DFT-PBEsol predicts that Gd$_{3}$In$_{5}$O$_{12}$ in Ia$\bar{3}$d has a density ρ of 7.412 g/cm^3, a mean NN distance of 2.112 Å, a unit-cell parameter a of 13.04 Å and an average In-site bond length (first coordination sphere) of 2.104 Å.
DFT-PBEsol predicts that MnV$_{2}$B$_{4}$ in Immm has a density ρ of 5.791 g/cm^3, a mean NN distance of 1.930 Å, a unit-cell parameter a of 2.949 Å, a b-axis lattice constant of 2.984 Å, a c of 13.04 Å and a ⟨d⟩ from the V site to its 7 NNs of 2.208 Å.
DFT (r2SCAN) predicts that Si$_{3}$NbC$_{2}$N$_{2}$ in R3m has a density ρ of 5.246 g/cm^3, a mean NN distance of 1.947 Å, a unit-cell parameter a of 2.866 Å, a c of 30.60 Å and a ⟨d⟩ from the Si site to its 6 NNs of 2.021 Å.
hybrid DFT (HSE06) predicts that Ag2 Be1 S4 Si1 in C2, No. 5 (C2 configuration) has a density ρ of 4.034 g/cm^3, a mean NN distance of 2.172 Å, a unit-cell parameter a of 7.984 Å, a b-axis lattice constant of 9.540 Å, a c of 13.00 Å and a β (conventional cell) of 108.0 degrees.